Computed values

| Compound | Space group | Method | Result |
|---|---|---|---|
| HNOSn | Pnma | HSE06+D3 | volume per atom 10 A^3/atom |
| Ba2CeO4 | P-62m | HSE06 | highest Γ-point phonon frequency without LO–TO splitting (HSE06) 572 1/cm; HSE06 integrated intensity of the strongest infrared band 1438 km/mol per formula unit; total IR intensity per unit volume (HSE06) 49.70 km/mol per Å³; relative contribution of the most intense peak to the total infrared intensity at the HSE06 level 23 % |
| CaCo2O4 | P21/m | HSE06 | theoretical energy band gap 4.1 eV |
| Sr4La4Al5TaSi2O24 | P-42m | HSE06 | ω of the strongest Raman mode in HSE06 917 1/cm; absolute Raman efficiency of the dominant line above 50 cm⁻¹ at the HSE06 level 49.4 10⁻⁹ per cm and steradian; sum of HSE06 scattering efficiencies of all Raman peaks above 50 cm⁻¹ excluding longitudinal optical phonons 143.3 10⁻⁹ per cm and steradian; HSE06 area fraction of the strongest peak in the Raman spectrum 34 %; highest Γ-point phonon frequency without LO–TO splitting (HSE06) 917 1/cm |